DFT results

When a sheet of Co2TeO3Cl2 [P21/m] (1 layer) is calculated with DFT-r2SCAN, the magnetization M is 0.75 μB per atom. When MnAl2 [Cmcm] is calculated with HSE03, the total spin moment ms of the cell is 34.85 Bohr magnetons and the largest on-site spin moment is 3.426 Bohr magnetons. We ran DFT-PBEsol on a (110) slab of Al4GaY5 [P4/mmm] (10.1 Å thick) and found that its surface energy γ is 1.21 J/m^2. We ran DFT-PBEsol on a (110) film of Ni4Zn (about 12 Å thick ({210} on the underlying cubic axes), with Co for the outermost Ni) and found that its work function Φ is 4.41 eV. We ran DFT-HSE06 on a (11-20) slab of Ni2IrLa [R3m] (6.3 Å thick) (remark: doubtful: it includes the strain energy of another functional's geometry) and found that its surface energy γ is 1.67 J/m^2. When a (101) slab of CuThPO [P4/nmm] (10.5 Å thick) is calculated with DFT-r2SCAN, the average nearest-neighbour interatomic distance is 2.326 Å, the distance between the top and bottom atomic planes of the slab is 9.721 Å and the shortest interatomic contact is 2.279 Å. We ran r²SCAN+D3(BJ) on a 2D form of WTa3Se8 [Cm] (number of layers: 1) and found that its calculated band gap Eg is 0.00 eV. When the V(O)^0 defect (next to 1 Cu and 1 Ru) in Cu2RuBa3O9 [P-3m1] (supercell size: 30 atoms, reference: pure elements) is calculated with DFT-r2SCAN (remark: doubtful: the cells may be in different spin or electronic states, so their differences needn't come from the stated change), the formation energy E_f is 0.91 eV.